Compound & System & Functional & Remark & Result \\
\hline
gaseous SiCl2(OMe2) & name: dichloro(dimethyl ether)silicon & binary-encounter-Bethe (BEB) theory on Hartree-Fock orbitals with an ωB97M-V threshold & not checked against measurements & 10 eV total electron ionisation (EI) cross-section 0.361 Å²; 12 eV total electron ionisation (EI) cross-section 0.917 Å²; 15 eV total electron ionisation (EI) cross-section 2.67 Å²; 20 eV total electron ionisation (EI) cross-section 6.20 Å²; 30 eV total electron ionisation (EI) cross-section 11.4 Å²; 50 eV total electron ionisation (EI) cross-section 15.6 Å² \\
atomic C adlayer on Al/Ni-terminated NiAl(110) & in-plane cell area 0.94 nm² & rev-vdW-DF2 & the surface itself rearranges & Φ at 6.4 adsorbates per nm² 4.56 eV; Φ at 8.5 adsorbates per nm² 4.82 eV; adsorbate Bader charge, averaged over the adlayer, at 8.5 adsorbates/nm² -1.73 e \\
alpha-quartz O₂Si & defect pair of a Si vacancy defect and H at an interstitial site, charge -1, C1 symmetry, atom: the defect's H, with 1 O as neighbours & r²SCAN & may depend on the cell's size and k-points & on-site IFC along the stiffest principal axis (rest of the lattice fixed) 14.5 eV/Å²; intermediate principal value of the onsite force-constant tensor Φii (all other atoms clamped) 4.50 eV/Å²; smallest eigenvalue of the on-site force-constant matrix with all other atoms held fixed 4.13 eV/Å²; harmonic zero-point energy difference (H minus D) 73 meV \\
bare TiN(100) surface & reaction [C2H5O]* + Mo(PhEt)2 → [C2H5O]Mo(PhEt)* + PhEt (Mo(PhEt)2 = bis(ethylbenzene)molybdenum) at a full inhibitor layer of ethanol (bound by EtOH → C2H5O* + ½ H2; 6.7 per nm²), A = 1.78 nm², P = 10 Pa & transition-state theory on r2SCAN+rVV10 & not checked against measurements; from a constrained structure, not a true saddle; its electronic state is in doubt; with estimated vibrations & log10 of the frequency factor for reaction of the adsorbed molecule in s⁻¹ at 250 °C 12.8; base-10 logarithm of the unimolecular rate constant from the adsorbed state in s⁻¹ at 250 °C -18.5 \\